r2SCAN+rVV10 predicts that Al(iBu)3 adsorbed on α-cristobalite SiO2(101) with 4.9 single silanols per nm² (coverage 0.61 per nm², intact) has a shortest Al-O bond length between adsorbate and surface of 1.97 Å and a largest-magnitude change in Al-C bond length on adsorption (signed) of 0.038 Å.